Calculated properties

HSE06 on r2SCAN geometries gives a Zn atom (bonded to 4 O at 1.89 to 2.19 Å) in a-InGaZnO4 model prepared by cooling at 3 K/ps (quenched, defect-free, sample ID 3) (remark: such values missed their lab check; a learned potential made the glass) a ⁶⁷Zn quadrupolar coupling constant C_Q of 29.7 MHz.